Computed values

Compound, System, Method, Remark, Result
unsupported (001) thin film of brookite-phase TiO₂ with 6 cation layers, "Miller indices referred to a 9.2 × 5.4 × 5.1 Å cell, NH substituted for O, 2 per 50 Å² surface cell on each side", one-shot HSE06 on r2SCAN+rVV10 orbitals and geometries, not checked against measurements, "surface energy (mean of both faces, relative to the crystal and free NH3 and H2O at 0 K) 1.60 J/m²; energy change from the bare film (per O replaced by NH, taking up NH3 and giving off H2O, negative if favorable) 1.026 eV"
free-standing (110) slab of monoclinic (P21/c) HfO₂ with 8 cation layers, "HCl adsorbed on both faces, 3 per 38 Å² on each", PBEsol on r2SCAN+rVV10 geometries, not checked against measurements, "surface energy (mean of both faces, relative to the crystal and free HCl at 0 K) -0.24 J/m²; energy relative to the bulk monoclinic (P21/c) phase and free HCl at 0 K -70.1 meV per cation; energy change from the bare film (per HCl taken up, negative if favorable) -1.392 eV"